Calculated properties

## ZrCrAl₅ (P4/mmm)
r²SCAN results
site moments (Zr): -0.08 μB
site moments (Cr): 2.57 μB

## EuMg2As2 (P-3m1)
r²SCAN results
site moments (Eu): 6.86 μB
site moments (As): -0.03 μB

## Eu₂Mo₃O₁₂ (C2/c)
r²SCAN results
site moments (Eu): 5.96 μB

## Cs4CeY3Se8 (R-3m)
r2SCAN+rVV10 results
site moments (Ce): 1.01 μB

## K₃CaCe₂O₆ (C2/m)
r2SCAN+U results
site moments (Ce): 0.49 μB

## C₁₆H₁₂Cl₄CuN₂O₅ (P-1)
r2SCAN+rVV10 results
site moments (Cu): 0.68 μB

## C₁₄H₁₂CoF₂O₆ (P2₁/c)
r2SCAN+rVV10 results
site moments (Co): 2.58 μB

## NaLi₄Cu₃F₁₂ (Im-3)
r²SCAN results
site moments (Cu): 0.52 μB
site moments (F): 0.04 μB

## Ca₄Pu₃TiN₈ (R-3m)
r²SCAN results
site moments (Pu): 3.66 μB
site moments (Ti): 0.14 μB

## Ca₂NiPt₄Si₃ (P-4m2)
r²SCAN results
site moments (Ni): 0.36 μB

## YFe (R-3m)
r2SCAN+rVV10 results
site moments (Y): -0.23 μB
site moments (Fe): 2.22 μB

## MgMnV4O12 (C2)
r2SCAN+U results
site moments (Mn): 4.13 μB

## RbCr(SO₄)₂ (P-3)
r2SCAN+U results
site moments (Cr): 2.45 μB

## TaMnNi₆ (P4/mmm)
r²SCAN results
site moments (Ta): -0.06 μB
site moments (Mn): 3.76 μB

## Cs2Pa2USe6 (C2/m)
r2SCAN+rVV10 results
site moments (Pa): 1.23 μB
site moments (U): 2.63 μB

## TiCoPd₂ (P4/mmm)
r²SCAN results
site moments (Ti): -0.56 μB
site moments (Co): 1.57 μB
site moments (Pd): 0.06 μB